Calculated properties

Formula	Space group	Functional	m_net per magnetic atom (spins free to rotate) [μB]
AlFe₃Mg₁₁Ag₁₁O₃F₃₉	P3	r2SCAN	1.67
FeAg₂SbC₂O₄F₁₂	Cm	r²SCAN+rVV10	5.00
MnSO4	Cmcm	r²SCAN+U	0.00
CuLaO₃	Fd3̄m	r²SCAN+U	0.00
TaWO5	C2/c	r²SCAN+U	0.00
TiAgF₆	P1̄	r2SCAN	0.00
neltnerite (Mn₆CaSiO₁₂)	-	r²SCAN+U	4.00
HgCuO₂	C2/m	r²SCAN+U+rVV10	0.00